DFT-r2SCAN run on Al1 Ti1 (Fd-3m, No. 227) finished: mass density = 3.801 g cm⁻³, average nearest-neighbor distance = 2.769 angstrom, a = 6.395 angstrom, mean distance d_avg of the 8 nearest atoms from the Ti site = 2.769 angstrom [experiment: Al1 Ti1 (P4/mmm): density 3.9 g/cm³]
DFT-r2SCAN run on Cl6 Rb1 Sr1 Tl1 (P312, No. 149) finished: mass density = 3.096 g cm⁻³, average nearest-neighbor distance = 2.726 angstrom, a = 7.221 angstrom, lattice parameter c = 7.010 angstrom, mean distance d_avg of the 6 nearest atoms from the Rb site = 3.315 angstrom
DFT-r2SCAN run on fluorite-type Al2Cu (Fm-3m) finished: mass density = 4.145 g cm⁻³, average nearest-neighbor distance = 2.482 angstrom, a = 5.732 angstrom, min. NN distance for Cu = 2.482 angstrom [experiment: Al2Cu (khatyrkite, I4/mcm): density 4.42 g/cm³ (calculated from X-ray cell, natural crystal with minor Zn)]
DFT-r2SCAN run on IrCu2Al (F-43m) finished: mass density = 11.27 g cm⁻³, average nearest-neighbor distance = 2.549 angstrom, a = 5.887 angstrom, mean distance d_avg of the 8 nearest atoms from the Ir site = 2.549 angstrom
DFT-r2SCAN run on Fe1 Hf1 Nb1 (Imma, No. 74) finished: mass density = 10.94 g cm⁻³, average nearest-neighbor distance = 2.624 angstrom, a = 5.357 angstrom, unit cell dimension b = 5.498 angstrom, lattice parameter c = 6.744 angstrom, mean distance d_avg of the 16 nearest atoms from the Hf site = 3.093 angstrom
DFT-r2SCAN run on AgMg2GaSe4 (I-42m) finished: mass density = 4.397 g cm⁻³, average nearest-neighbor distance = 2.486 angstrom, a = 6.012 angstrom, lattice parameter c = 11.33 angstrom, mean distance d_avg of the 4 nearest atoms from the Mg site = 2.570 angstrom
DFT-r2SCAN run on In1 Pd1 Sb1 (P3m1, No. 156) finished: mass density = 8.499 g cm⁻³, average nearest-neighbor distance = 2.712 angstrom, a = 3.570 angstrom, lattice parameter c = 6.070 angstrom, mean distance d_avg of the 6 nearest atoms from the Pd site = 2.726 angstrom
DFT-HSE06 run on ordered Sr0.5Ca0.5ZrO3 (Imm2, No. 44) finished: mass density = 5.024 g cm⁻³, average nearest-neighbor distance = 2.149 angstrom, a = 5.788 angstrom, unit cell dimension b = 8.079 angstrom, lattice parameter c = 5.742 angstrom, mean distance d_avg of the 6 nearest atoms from the Zr site = 2.091 angstrom
DFT-r2SCAN run on Sn3C6Si (R3m) finished: mass density = 5.764 g cm⁻³, average nearest-neighbor distance = 1.809 angstrom, a = 3.329 angstrom, lattice parameter c = 41.10 angstrom, mean distance d_avg of the 4 nearest atoms from the C site = 1.965 angstrom
DFT-HSE06 run on Ag1 As2 Li1 Sr2 (P-4m2, No. 115) finished: mass density = 5.058 g cm⁻³, average nearest-neighbor distance = 2.931 angstrom, mean interatomic distance between lithium and its 4 nearest neighbouring atoms = 2.784 angstrom, mean interatomic distance between silver and its 4 nearest neighbouring atoms = 2.784 angstrom
DFT-r2SCAN run on Zn3CdSSe2Te (Pm) finished: mass density = 5.239 g cm⁻³, average nearest-neighbor distance = 2.455 angstrom, a = 7.126 angstrom, unit cell dimension b = 4.114 angstrom, lattice parameter c = 7.183 angstrom, interaxial angle β in the conventional cell = 109.5 °
DFT-r2SCAN run on MnSb2 (I4/mcm) finished: mass density = 7.505 g cm⁻³, average nearest-neighbor distance = 2.928 angstrom, a = 6.731 angstrom, lattice parameter c = 5.830 angstrom, mean distance d_avg of the 15 nearest atoms from the Sb site = 3.352 angstrom
DFT-r2SCAN run on Cu3 Fe2 (I4/mmm, No. 139) finished: mass density = 8.559 g cm⁻³, average nearest-neighbor distance = 2.521 angstrom, a = 2.521 angstrom, lattice parameter c = 18.46 angstrom, mean distance d_avg of the 12 nearest atoms from the Cu site = 2.548 angstrom
DFT-r2SCAN run on Al6 Ba1 Cu1 (P4/mmm, No. 123) finished: mass density = 3.699 g cm⁻³, average nearest-neighbor distance = 2.700 angstrom, a = 4.410 angstrom, lattice parameter c = 8.373 angstrom, mean distance d_avg of the 8 nearest atoms from the Cu site = 2.582 angstrom
DFT-r2SCAN run on C3 Ca2 Cd1 N6 (C2/m, No. 12) finished: mass density = 3.069 g cm⁻³, average nearest-neighbor distance = 1.531 angstrom, a = 6.299 angstrom, unit cell dimension b = 10.89 angstrom, lattice parameter c = 5.358 angstrom, interaxial angle β in the conventional cell = 113.0 °
DFT-r2SCAN run on Ca1 Ga1 Ir1 La1 (Amm2, No. 38) finished: mass density = 7.357 g cm⁻³, average nearest-neighbor distance = 2.811 angstrom, a = 4.010 angstrom, unit cell dimension b = 4.248 angstrom, lattice parameter c = 11.68 angstrom, mean distance d_avg of the 2 nearest atoms from the Ga site = 2.578 angstrom
DFT-r2SCAN run on Bi1 Ga4 P3 (P-43m, No. 215) finished: mass density = 5.297 g cm⁻³, average nearest-neighbor distance = 2.433 angstrom, a = 5.668 angstrom, mean distance d_avg of the 4 nearest atoms from the Bi site = 2.604 angstrom
DFT-r2SCAN run on Ga1 Ge1 Mo4 (P4/mmm, No. 123) finished: mass density = 9.586 g cm⁻³, average nearest-neighbor distance = 2.685 angstrom, a = 3.231 angstrom, lattice parameter c = 8.730 angstrom, mean distance d_avg of the 14 nearest atoms from the Mo site = 2.883 angstrom
DFT-r2SCAN run on Ag1 Nb1 Zr2 (P4/mmm, No. 123) finished: mass density = 7.851 g cm⁻³, average nearest-neighbor distance = 2.952 angstrom, a = 3.433 angstrom, lattice parameter c = 6.876 angstrom, mean distance d_avg of the 14 nearest atoms from the Ag site = 3.199 angstrom
DFT-r2SCAN run on Mg2 Pt2 Y1 (I4/mmm, No. 139) finished: mass density = 8.841 g cm⁻³, average nearest-neighbor distance = 2.758 angstrom, a = 3.990 angstrom, lattice parameter c = 12.45 angstrom, average Pt-site bond length (first coordination sphere) = 2.661 angstrom
DFT-r2SCAN run on Co2 La1 N2 Sr1 (P-4m2, No. 115) (remark: doubtful: a missing or small moment may come from starting with too little spin, or none) finished: mass density = 6.317 g cm⁻³, average nearest-neighbor distance = 2.062 angstrom, a = 3.560 angstrom, lattice parameter c = 7.726 angstrom, mean distance d_avg of the 2 nearest atoms from the Co site = 1.780 angstrom
DFT-r2SCAN run on Al1 Cu1 Zn2 (P63/mmc, No. 194) finished: mass density = 6.359 g cm⁻³, average nearest-neighbor distance = 2.520 angstrom, a = 4.152 angstrom, lattice parameter c = 7.740 angstrom, mean distance d_avg of the 8 nearest atoms from the Al site = 2.684 angstrom
DFT-r2SCAN run on Al1 Te3 Y1 (P21/m, No. 11) finished: mass density = 4.574 g cm⁻³, average nearest-neighbor distance = 2.765 angstrom, a = 8.024 angstrom, unit cell dimension b = 4.234 angstrom, lattice parameter c = 10.66 angstrom, interaxial angle β in the conventional cell = 90.79 °
DFT-r2SCAN run on As3 Ga6 P1 Sb2 (P-4m2, No. 115) finished: mass density = 5.240 g cm⁻³, average nearest-neighbor distance = 2.483 angstrom, a = 4.092 angstrom, lattice parameter c = 17.36 angstrom, mean distance d_avg of the 4 nearest atoms from the Ga site = 2.508 angstrom